Calculated properties

At the LDA level, Sc-doped zinc-blende AlN (4.17% of cations replaced) (stress-free, one quasi-random Al46Sc2N48 cell) shows a cell length a of 4.362 Å.
According to PBEsol ΔSCF on r2SCAN+rVV10 geometries, a C atom (in C11H21O2; bonded to H, O and 2 C) of reacted 2,2,6,6-tetramethyl-3,5-heptanedione (enol) (turned into C11H21O2 (with H from the slab, on Si)) on Si(100)-(2×1) with two H atoms per dimer, one at each end (coverage 0.42 per nm²) (remark: not checked against measurements; other products may be lower) has a core-level C 1s binding-energy shift (relative to C bonded to O and 2 C in gaseous Hthd, 1.25, 1.43 and 1.53 Å from its heavy neighbours) of -1.52 eV.
According to scalar-relativistic r2SCAN, the Cr–Au pair (neutral atoms, isolated) (lowest electronic state found, the interaction energy over the bare nuclei's repulsion) (remark: not checked against measurements) has a screening function at r = 2.2 Å of -0.000155.
At the optB88-vdW//r2SCAN+rVV10 level, the reaction O-H* + SiMe3(NMe2) → O-SiMe3* + HNMe2 (SiMe3(NMe2) = (dimethylamino)trimethylsilane) on OH-terminated amorphous Al2O3 (7.2 OH nm⁻²) (1.11 nm² cell) (remark: not checked against measurements; one patch of a glass that a learned potential made; the gaseous product is hardly bound there; the slab has a lower form) shows a ΔE, separated reactants → adsorbed products of -0.52 eV.
According to RPBE//rev-vdW-DF2, the reaction SiN(CH3)2(a) → N(CH3)2(a) + Si(a) on TaSi2(10-12) (Si termination) (remark: not checked against measurements) has a reaction energy for separately adsorbed reactants and products of 0.04 eV.
According to PBE0-D3(BJ)//ωB97X-D3(BJ), the Nb(OH)3⁻ + O dissociation channel of electron attachment to an isolated NbO(OH)3 molecule (remark: not checked against measurements) has a thermochemical threshold at 0 K of 7.37 eV.
According to LAK on r2SCAN geometries, a Ga atom (bonded to 4 O; 3.14 Å from the defect) at an O vacancy holding one H (charge -1; as H on metal; the missing O was bonded to 1 In, 2 Ga and 1 Zn; nearest metals Zn at 1.8 Å, In at 2.2 Å, Ga at 2.4 Å, Ga at 3.1 Å and Zn at 3.4 Å) in amorphous 1:2:1 indium-gallium-zinc oxide (remark: such values missed their lab check; a learned potential made the glass; it may ionize in a larger cell; metals trap two of the electrons, and in HSE06 such forms are almost never as stable as charge +1; the sign means little, as η is near 1) has a gallium-71 quadrupolar coupling C_Q of 14.8 MHz.
According to r2SCAN+rVV10, the reaction O-H* + MoO2Cl2 → O-MoO2Cl* + HCl (first ligand exchange) on hydroxylated monoclinic HfO2(-111) with 2.3 terminal and 2.3 bridging OH/nm² (1.31 nm² cell) (remark: this method missed its lab check on barriers; the saddle covers only part of the step) has an activation barrier relative to the adsorbed state of 0.61 eV, a transition-state energy relative to the separated reactants of -1.73 eV, a reverse reaction barrier measured from an intermediate of 0.66 eV and an energetic span of the reaction path, desorption included (largest rise from any state to a later one) of 0.90 eV.
According to RPBE on r2SCAN+rVV10 geometries, a shorted capacitor of wurtzite Al0.67Sc0.33N (0001) between Al(111) electrodes (8 cation planes thick, ordered alloy with zigzag chains of the rarer cation, fcc Al strained to fit the film, abrupt single-domain model, with 1/3 N removed for each outermost cation at its top interface) (remark: not checked against measurements; an electrode reconstructed) has a shift in the average of the top and bottom electron barriers on switching the polarization from down to up of -0.23 eV and a net energy change on reversing the polarization from down to up of 0.34 J/m^2.
At the RPBE//rev-vdW-DF2 level, the reaction CH3CO* → CH3C* + O* on Rh(211) (remark: not checked against measurements) shows a reaction energy for separately adsorbed reactants and products of -0.05 eV.
At the PBEsol + transition-state theory with r2SCAN vibrations level, CoSi2 (cobalt disilicide) (Fm-3m) (0.2 at.% excess Si) (remark: the same calculation in r2SCAN missed its lab check on diffusion in compounds; a lower path may exist) shows an E_a of the formula-unit net-transport diffusivity (not tracer) at 300 °C of 2.93 eV.
At the HSE06 ΔSCF on r2SCAN+rVV10 geometries level, a surface Ge atom (bonded to H and 2 Ge, and to Ge of the adsorbate; level with the adsorbate-free surface's top heavy atom) beside reacted GeCl4 (split into Cl3Ge (on Ge) and Cl (on Si)) on Si0.5Ge0.5(100)-(2×1):H with one H per dimer atom (coverage 0.82 per nm²) (remark: its lab check passed, but had no case like this; one random arrangement of the alloy; a 3p hole stands in for the 3d one; other products may be lower) shows a Ge 3d5/2 core-electron binding energy (CEBE) from the adsorbate-free substrate's vacuum level on a scale anchored to one measured line of 34.14 eV and a Ge 3d5/2 relative binding energy (substrate line set to zero) of 0.45 eV.
According to ωB97M-V//ωB97X-D3(BJ), gaseous Os(OH)⁻ (quintet, anion of: hydroxoosmium) has a triplet–quintet electronic energy gap, E(triplet) − E(quintet) of 0.43 eV.
At the RPBE level, Mn segregated to the coincidence interface between Ru(0001) and Ta-terminated TaN(0001) in the WC structure (one solute atom per 1.01 nm², matched at 16:13 surface cells, rotated by 13.9°, TaN strained by 2.2% and 2.2%) (remark: not checked against measurements; an idealized interface, with no sites tried inside the TaN) shows a ΔE_seg for the most stable segregation site, bulk Ru substitutional reference (negative = attractive) of -0.07 eV.
According to optB88-vdW//r2SCAN+rVV10, the reaction BuSH → SBu* + H* (by S-H scission; BuSH = butanethiol) on (0001) surface of ruthenium with all fcc hollow sites occupied by hydrogen atoms (1.01 nm² cell) (remark: not checked against measurements) has a ΔE, separated reactants → adsorbed products of 0.18 eV.
At the r2SCAN+rVV10 level, a freestanding Hf0.5Zr0.5O2 membrane with (001) faces and 6 cation layers, derived from the polar oIII polymorph (Pca2_1) (polar axis c, Hf and Zr in alternate planes, with 1 × (F⁻ added on the positive face and O replaced by F on the negative face) per 26 Å² cell) (remark: not checked against measurements) shows an average bond length of 2-fold coordinated F at the negative polar surface of 2.14 Å, a mean atoms-in-molecules (AIM) charge per F atom bonded to 2 cations at the negative (P−) polar face of -0.77 e, an average bond length of 2-fold coordinated O at the negative polar surface of 1.98 Å, a mean atoms-in-molecules (AIM) charge per O atom bonded to 2 cations at the negative (P−) polar face of -1.20 e, an average bond length of 3-fold coordinated O at the negative polar surface of 2.17 Å and a mean atoms-in-molecules (AIM) charge per O atom bonded to 3 cations at the negative (P−) polar face of -1.35 e.
At the DD-RSH-CAM level, interstitial Ag in rutile SnO2 (P42/mnm) shows a nearest-neighbor Ag-O distance (charge state +3) of 1.88 Å, a nearest-neighbor Ag-O distance (charge state +2) of 1.98 Å and a nearest-neighbor Ag-O distance (charge state +1) of 2.16 Å.
According to PBE0-D3(BJ)//ωB97X-D3(BJ), the gas-phase ion-pair formation e⁻ + InMe3(OH2) → InMe3⁻ + H2O⁺ + e⁻ (remark: not checked against measurements) has a thermochemical threshold at 0 K of 12.52 eV.
At the HSE06 (partly with r2SCAN force constants) + T-matrix and Boltzmann transport level, the point defect B_Sb in zinc blende gallium antimonide (charge -2, no free-carrier scattering, 1e20 defects/cm³) (remark: the same calculation in r2SCAN missed its lab check on dopants that give free carriers) shows a ⟨τ_ph-def⁻¹⟩ at 0.5 THz (mass difference only) of 0.039 ns⁻¹, a ⟨τ_ph-def⁻¹⟩ at 1 THz (mass difference only) of 0.64 ns⁻¹, a ⟨τ_ph-def⁻¹⟩ at 1.5 THz (mass difference only) of 5.3 ns⁻¹, a ⟨τ_ph-def⁻¹⟩ at 2 THz (mass difference only) of 24 ns⁻¹ and a ⟨τ_ph-def⁻¹⟩ at 3 THz (mass difference only) of 56 ns⁻¹.
At the r²SCAN level, a Zn atom (bonded to 4 O; 2.81 Å from the defect) at an O vacancy (charge +2; the missing O was bonded to 2 In and 1 Zn; nearest metals Zn at 2.4 Å, Zn at 2.8 Å, In at 2.9 Å, Ga at 3.9 Å and Zn at 4.0 Å) in InGaZnO4 in a low-density amorphous state at 4.75 g/cm³ (remark: such values missed their lab check; a learned potential made the glass; includes a lasting rearrangement of the glass) shows a ⁶⁷Zn quadrupole coupling C_Q (eQV_zz/h) of 25.0 MHz and an EFG asymmetry parameter η of 0.30.
At the optB88-vdW//rev-vdW-DF2 level, CH2C(ads) → CHC(ads) + H(ads) on Al-terminated θ-phase CuAl2(001) (remark: not checked against measurements; the surface itself rearranges) shows a reaction energy for separately adsorbed reactants and products of 0.76 eV.
At the r2SCAN+rVV10 level, a freestanding TiO2 thin film with (110) surfaces and 6 cation layers derived from the orthorhombic α-PbO2-type structure (Pbcn) (indexed on a 4.5 × 5.5 × 4.9 Å cell, bare) (remark: not checked against measurements) shows a surface stress along the 4.88 Å cell edge (tensile positive) of -4.78 N/m, a surface stress component perpendicular to the 4.88 Å axis (positive in tension) of -2.26 N/m and a shear surface stress abs(f_12) (axis 1 along the 4.88 Å lattice vector) of 0.00 N/m.
According to ωB97M-V//ωB97X-D3(BJ), gaseous WSF⁺ (triplet, cation of: fluorosulfidotungsten) (remark: the singlet is spin-contaminated, so the true gap is probably about twice this) has a singlet energy relative to the triplet (without ZPE) of 0.26 eV.
At the scalar-relativistic r2SCAN level, the Cu–Rh pair (neutral atoms, isolated) (lowest electronic state found, positive if the Rh end is positive) shows an electric dipole moment at an internuclear distance of 0.3 Å of -0.69 D, an electric dipole moment at an internuclear distance of 0.35 Å of 0.35 D, an electric dipole moment at an internuclear distance of 0.4 Å of 0.90 D, an electric dipole moment at an internuclear distance of 0.45 Å of 1.66 D, an electric dipole moment at an internuclear distance of 0.5 Å of 1.21 D and an electric dipole moment at an internuclear distance of 0.6 Å of 3.89 D.